r2SCAN+rVV10 run on Mo0.25W0.75Te2 on MoS2 finished: binding energy = 17.7 meV/Å², spacing = 3.63 Å, interface dipole = -0.110 eV
r2SCAN+rVV10 run on MgI2 on ZrSe3 finished: binding energy = 11.8 meV/Å², spacing = 3.80 Å, interface dipole = -0.0406 eV
r2SCAN+rVV10 run on 1L-WTe2/1L-W0.25Mo0.75Te2 finished: binding energy = 17.2 meV/Å², spacing = 3.90 Å, interface dipole = -0.0302 eV
r2SCAN+rVV10 run on 1L-WSSe/1L-MgAl2Se4 finished: binding energy = 14.3 meV/Å², spacing = 3.56 Å, interface dipole = 0.0639 eV
r2SCAN+rVV10 run on Mo0.5W0.5S2 on PbFI finished: binding energy = 13.0 meV/Å², spacing = 3.60 Å, interface dipole = 0.101 eV
r2SCAN+rVV10 run on 1L-GaS/1L-SiH finished: binding energy = 8.25 meV/Å², spacing = 2.75 Å, interface dipole = -0.00504 eV
r2SCAN+rVV10 run on 1L-ZrSe3/1L-phosphorene finished: binding energy = 17.2 meV/Å², spacing = 3.55 Å, interface dipole = -0.114 eV
r2SCAN+rVV10 run on PtSeS on WSSe finished: binding energy = 16.4 meV/Å², spacing = 3.43 Å, interface dipole = 0.161 eV
r2SCAN+rVV10 run on 1L-BiTeI/1L-WSe2 finished: binding energy = 13.4 meV/Å², spacing = 3.62 Å, interface dipole = 0.0175 eV
r2SCAN+rVV10 run on 1L-Mg(OH)2/1L-HfNI finished: binding energy = 13.9 meV/Å², spacing = 2.56 Å, interface dipole = -0.101 eV
r2SCAN+rVV10 run on 1L-CdCl2/1L-PtTe2 finished: binding energy = 10.9 meV/Å², spacing = 3.57 Å, interface dipole = -0.0463 eV
r2SCAN+rVV10 run on 1L-ZnPS3/1L-PtSe2 finished: binding energy = 14.3 meV/Å², spacing = 3.49 Å, interface dipole = -0.126 eV
r2SCAN+rVV10 run on 1L-YOBr/1L-BiITe finished: binding energy = 10.3 meV/Å², spacing = 3.67 Å, interface dipole = -0.0691 eV
r2SCAN+rVV10 run on Mo0.25W0.75Se2 on MoSSe finished: binding energy = 17.5 meV/Å², spacing = 3.54 Å, interface dipole = 0.00800 eV
r2SCAN+rVV10 run on 1L-W0.25Mo0.75Te2/1L-PbI2 finished: binding energy = 11.6 meV/Å², spacing = 3.87 Å, interface dipole = 0.0293 eV
r2SCAN+rVV10 run on PtSe2 on WSi2N4 finished: binding energy = 16.9 meV/Å², spacing = 3.42 Å, interface dipole = 0.171 eV